With ωB97M-V without VV10//ωB97X-D3(BJ), we obtain for gaseous Ir(acac)(cod) (name: (acetylacetonato)(1,5-cyclooctadiene)iridium) an electric dipole moment of 1.93 D. With PBE0-D3(BJ), we obtain for gaseous AlEt3(NMe3) a molecular dipole moment of 5.28 D, an E(HOMO) of -6.19 eV, a calculated H-L gap of 5.75 eV, a ZPVE of 833.9 kJ/mol, an absolute entropy at 298 K (standard state) of 540 J/(mol K) and a harmonic frequency of the strongest IR band of 3021 cm^-1. With scalar-relativistic r²SCAN, we obtain for an isolated pair of neutral Be and Sc atoms (lowest electronic state found, positive if the Sc end is positive) a dipole moment at a separation of 0.7 Å of 3.30 D, a dipole moment at a separation of 0.8 Å of 3.88 D, a dipole moment at a separation of 0.9 Å of 4.37 D, a dipole moment at a separation of 1 Å of 4.71 D, a dipole moment at a separation of 1.1 Å of 4.88 D and a dipole moment at a separation of 1.2 Å of 4.85 D. Calculations on gaseous SnMe3(iPr) with PBE0-D3(BJ) yield a molecular dipole moment of 0.17 D, an E(HOMO) of -6.88 eV, a calculated H-L gap of 6.54 eV, a ZPVE of 526.6 kJ/mol, an absolute entropy at 298 K (standard state) of 474 J/(mol K) and a harmonic frequency of the strongest IR band of 775 cm^-1. With PBE0-D3(BJ), we obtain for gaseous [Mg(vinyl)2]2 a molecular dipole moment of 2.36 D, an E(HOMO) of -6.74 eV, a calculated H-L gap of 5.02 eV, a ZPVE of 434.0 kJ/mol, an absolute entropy at 298 K (standard state) of 524 J/(mol K) and a harmonic frequency of the strongest IR band of 569 cm^-1. Calculations on gaseous Ru(cyclo[CH2CHCHCHCHCH])(C6H6) with ωB97X-D3(BJ) yield an electric dipole moment of 1.59 D. With PBE0-D3(BJ), we obtain for gaseous Rh(CH2CHCHCH2)Cp a μ of 0.81 D, a HOMO energy (E_HOMO) of -5.64 eV, a calculated H-L gap of 5.32 eV, a zero-point vibrational energy of 454.5 kJ/mol and a standard molar entropy S°_m(298 K) of 388 J/(mol K). With rev-vdW-DF2, we obtain for gaseous Ru(C6H4F3S)(C5H5) (from the crystal with space group P-1, 2 formula units per primitive cell) an electric dipole moment of 3.92 D, a lowest normal-mode frequency (harmonic) of 23 cm^-1 and a mean Ru–C bond distance of 2.182 Å.